DFT results

- tetragonal ZnCu2Au in P4/mmm, neutral point defect Cu_Zn, cell size N_atoms = 32: DFT-PBEsol near-Fermi-level density of states (DOS, window half-width ≈ 0.4 eV) 0.301 states/eV per atom
- hexagonal InCuSc in P63/mmc, neutral point defect V_In, cell size N_atoms = 36: DFT-HSE06 near-Fermi-level density of states (DOS, window half-width ≈ 0.4 eV) 0.433 states/eV per atom
- orthorhombic Pd5Mn2Sb in Pbam, neutral point defect V_Pd (site 2 of 3), cell size N_atoms = 32: DFT-PBEsol near-Fermi-level density of states (DOS, window half-width ≈ 0.4 eV) 0.437 states/eV per atom, spin polarization near E_F 1.33 %, total spin moment per cell 0.109 μ_B, largest atomic spin magnetic moment 4.149 μ_B
- tetragonal Ga3InNi4La2 in P-4m2, neutral point defect La_Ga (4-fold site), cell size N_atoms = 30: DFT-HSE06 near-Fermi-level density of states (DOS, window half-width ≈ 0.4 eV) 0.550 states/eV per atom
- tetragonal Al2Ga2SrBa in P4mm, point defect Ge_Ga (site 1 of 2), site fraction 1/8: optB86b-vdW near-Fermi-level density of states (DOS, window half-width ≈ 0.4 eV) 0.395 states/eV per atom
- EuGa2Al2 in I4/mmm: HISS near-Fermi-level density of states (DOS, window half-width ≈ 0.4 eV) 0.250 states/eV per atom, spin polarization near E_F 15.75 %, largest atomic spin magnetic moment 6.990 μ_B
- tetragonal In6AsSb5 in P4mm, point defect Cd_In (next to 2 In and 8 Sb), site fraction 1/12: DFT-HSE06 near-Fermi-level density of states (DOS, window half-width ≈ 0.4 eV) 0.316 states/eV per atom
- Ti3Nb2Ru6Al in Pmm2, Ta substituting for Ti (next to 8 Ru), 1 in 6: DFT-r2SCAN (remark: doubtful: the average over energy may be far from the value at the Fermi level itself, and can even change the other way) near-Fermi-level density of states (DOS, window half-width ≈ 0.4 eV) 0.605 states/eV per atom
- hexagonal ZnCaSi in P63/mmc, point defect Li_Zn, site fraction 1/8: DFT-PBEsol near-Fermi-level density of states (DOS, window half-width ≈ 0.4 eV) 0.243 states/eV per atom
- Zr3Mo3N4 in R32, neutral N interstitial, 40-atom cell: DFT-HSE06 near-Fermi-level density of states (DOS, window half-width ≈ 0.4 eV) 0.342 states/eV per atom
- B8 aluminium phosphide, point defect Se_P, site fraction 1/18: DFT-PBEsol (remark: doubtful) near-Fermi-level density of states (DOS, window half-width ≈ 0.4 eV) 0.100 states/eV per atom
- hexagonal InAg5 in P-62m: DFT-PBEsol near-Fermi-level density of states (DOS, window half-width ≈ 0.4 eV) 0.277 states/eV per atom
- tetragonal Rh2V5Ta in P-4m2, neutral point defect Rh_V (site 1 of 2), cell size N_atoms = 32: DFT-r2SCAN near-Fermi-level density of states (DOS, window half-width ≈ 0.4 eV) 0.917 states/eV per atom
- trigonal MoNb2ZrS8 in P3m1, neutral point defect V_S (site 6 of 8), cell size N_atoms = 36: mBEEF (remark: doubtful: a missing or small moment may come from starting with too little spin, or none) near-Fermi-level density of states (DOS, window half-width ≈ 0.4 eV) 0.486 states/eV per atom, spin polarization near E_F 5.93 %, total spin moment per cell 1.891 μ_B, largest atomic spin magnetic moment 0.561 μ_B
- Pd6InSb in P4/mmm, neutral Sb vacancy, 32-atom cell: r²SCAN+SOC near-Fermi-level density of states (DOS, window half-width ≈ 0.4 eV) 0.668 states/eV per atom
- tetragonal InSrBa2O in P4/mmm: DFT-PBEsol near-Fermi-level density of states (DOS, window half-width ≈ 0.4 eV) 0.644 states/eV per atom
- trigonal Pd15SnTe16 in P-3m1: MS-PBEl near-Fermi-level density of states (DOS, window half-width ≈ 0.4 eV) 0.515 states/eV per atom
- PtPd14Bi in Amm2, neutral Pd vacancy (site 6 of 7), 32-atom cell: MS0 near-Fermi-level density of states (DOS, window half-width ≈ 0.4 eV) 1.397 states/eV per atom
- Cu6In2SnSb in Pmm2: OFR2 near-Fermi-level density of states (DOS, window half-width ≈ 0.4 eV) 0.308 states/eV per atom
- V2Fe3Ge in P63/mmc: BEEF-vdW near-Fermi-level density of states (DOS, window half-width ≈ 0.4 eV) 1.043 states/eV per atom, spin polarization near E_F 19.71 %, largest atomic spin magnetic moment 1.720 μ_B
- orthorhombic Ti2CaO4 in Cmcm: DFT-PBEsol near-Fermi-level density of states (DOS, window half-width ≈ 0.4 eV) 0.416 states/eV per atom
- tetragonal Ag4Au5 in I4/mmm, point defect Cu_Au (next to 4 Ag and 8 Au), site fraction 1/15: vdW-DF3-opt2 near-Fermi-level density of states (DOS, window half-width ≈ 0.4 eV) 0.282 states/eV per atom
- rhombohedral Nb3Ta4C7 in R-3m, point defect Ge_C (site 2 of 4), Ge doping level: 14.3%: DFT-HSE06 near-Fermi-level density of states (DOS, window half-width ≈ 0.4 eV) 0.339 states/eV per atom
- tetragonal AlPt3 in P4/mbm, vanadium dopant on a Pt site (site 1 of 3), site fraction 1/24: r²SCAN+rVV10 (remark: doubtful: the cell's symmetry or starting geometry may have kept it from a lower structure) near-Fermi-level density of states (DOS, window half-width ≈ 0.4 eV) 0.513 states/eV per atom, spin polarization near E_F 11.26 %, total spin moment per cell 1.005 μ_B, largest atomic spin magnetic moment 1.254 μ_B